Calculated properties

LaGaO2S (P4mm) | r2SCAN | nearest neighbours (Ga–O) 2.03 Å | nearest neighbours (Ga–S) 2.25 Å | nearest neighbours (La–O) 2.41 Å
Ba2La3Se6 (#12) | r2SCAN+rVV10 | nearest neighbours (La–Se) 3.03 Å | nearest neighbours (Ba–Se) 3.26 Å
Ag4SCl2 (#11) | r2SCAN+rVV10 | nearest neighbours (Ag–S) 2.40 Å | nearest neighbours (Ag–Cl) 2.44 Å
Cs2Zn3O4 (#72) | r2SCAN | nearest neighbours (Zn–O) 1.94 Å | nearest neighbours (Cs–O) 3.10 Å
Nb2PtAu (#65) | r2SCAN | nearest neighbours (Nb–Nb) 2.82 Å | nearest neighbours (Pt–Au) 2.82 Å
CaNi9Zn2 (#127) | r2SCAN | nearest neighbours (Ni–Ni) 2.26 Å | nearest neighbours (Ni–Zn) 2.57 Å | nearest neighbours (Ca–Ni) 2.94 Å
Mo6AlSn (#200) | r2SCAN | nearest neighbours (Mo–Mo) 2.45 Å | nearest neighbours (Mo–Al) 2.80 Å | nearest neighbours (Mo–Sn) 2.82 Å
Sr2AgZn4Al3 (#115) | r2SCAN | nearest neighbours (Zn–Al) 2.57 Å | nearest neighbours (Ag–Zn) 2.62 Å | nearest neighbours (Sr–Al) 3.39 Å
Mg4In10Ga (#87) | r2SCAN | nearest neighbours (In–Ga) 2.86 Å | nearest neighbours (Mg–In) 2.95 Å | nearest neighbours (In–In) 3.10 Å
OsAsSe (#14) | r2SCAN | nearest neighbours (Os–Se) 2.44 Å | nearest neighbours (Os–As) 2.49 Å
V2Ga5 (#127) | r2SCAN | nearest neighbours (V–Ga) 2.65 Å | nearest neighbours (Ga–Ga) 2.69 Å
RhTiTe4 (C2/m) | r2SCAN+rVV10 | nearest neighbours (Rh–Te) 2.67 Å | nearest neighbours (Ti–Te) 2.73 Å
K2InPuCl8 (#10) | r2SCAN+rVV10 | nearest neighbours (In–Cl) 2.42 Å | nearest neighbours (Pu–Cl) 2.65 Å | nearest neighbours (K–Cl) 2.99 Å
Ba5SrGa4 (C2/m) | r2SCAN | nearest neighbours (Ga–Ga) 2.62 Å | nearest neighbours (Sr–Ga) 3.33 Å | nearest neighbours (Ba–Ga) 3.37 Å
V13Mo2 (#2) | r2SCAN | nearest neighbours (V–Mo) 2.54 Å | nearest neighbours (V–V) 2.55 Å
BiCu3Co4O12 (#204) | r2SCAN+U | nearest neighbours (Cu–O) 1.85 Å | nearest neighbours (Co–O) 1.92 Å | nearest neighbours (Bi–O) 2.55 Å
CuIn2Ga8 (#123) | r2SCAN | nearest neighbours (Cu–Ga) 2.48 Å | nearest neighbours (Ga–Ga) 2.75 Å | nearest neighbours (In–Ga) 3.00 Å
alpha-Na2NpO4 | r2SCAN | nearest neighbours (Np–O) 1.89 Å | nearest neighbours (Na–O) 2.35 Å
CrF3·3H2O (#160) | r2SCAN+U+rVV10 | nearest neighbours (O–H) 0.99 Å | nearest neighbours (H–F) 1.61 Å | nearest neighbours (Cr–F) 1.90 Å
Tl2NiBr6 (Fm-3m) | r2SCAN+U+rVV10 | nearest neighbours (Ni–Br) 2.43 Å | nearest neighbours (Tl–Br) 3.54 Å
C16H22CuN4O10 (#2) | r2SCAN+rVV10 | nearest neighbours (H–O) 0.97 Å | nearest neighbours (N–H) 1.02 Å | nearest neighbours (H–C) 1.08 Å | nearest neighbours (C–O) 1.25 Å | nearest neighbours (N–C) 1.33 Å | nearest neighbours (Cu–O) 1.92 Å
C5H2Cl3N (P21/c) | r2SCAN+rVV10 | nearest neighbours (C–H) 1.08 Å | nearest neighbours (C–N) 1.32 Å | nearest neighbours (C–C) 1.39 Å | nearest neighbours (C–Cl) 1.72 Å
Ag2Se2O7 (P-1) | r2SCAN | nearest neighbours (Se–O) 1.62 Å | nearest neighbours (Ag–O) 2.37 Å
Y4RhIn (F-43m) | r2SCAN | nearest neighbours (Y–Rh) 2.82 Å | nearest neighbours (In–In) 3.21 Å | nearest neighbours (Y–In) 3.25 Å